PBEsol run on Pt2RhRu3 (P3m1, #156), (11-20) slab, 4.1 Å film (remark: doubtful) finished: density of states within about 0.2 eV of the Fermi level = 1.669 states/eV per atom
r²SCAN run on IrNb3Pt2 (P4/mmm, #123) finished: formation energy = -0.68 eV/atom
PBEsol run on Al3Co3Ta2 (P-4m2, #115) finished: lattice constant a = 3.727 Å, lattice constant c = 7.747 Å, density = 9.565 g/cm³, mean distance to the nearest neighbour = 2.635 Å, mean distance from Co to its 12 nearest neighbours = 2.666 Å
r²SCAN run on Bi6WO12 (R-3), P substituting for O (next to 1 W), 1 in 24 finished: calculated widest gap near the Fermi level = 0.962 eV, calculated gap between filled and empty levels = 0.962 eV
EV93 run on CaIn2Pd4, (100)-oriented film, about 8 Å thick (on the ordered crystal's own axes), with Ga for the outermost In finished: work function = 3.78 eV
r²SCAN run on MgScGa (P63/mmc), neutral Ga-on-Sc antisite, 36-atom cell, from the pure elements finished: formation energy = 1.90 eV
HSE06 run on HfSiTi (Pnma, #62), (010) slab, 3.6 Å film finished: work function = 3.45 eV
HISS run on Ir3Mg2Sb (P-3m1, #164), (10-10) slab, 15.3 Å film finished: work function = 4.26 eV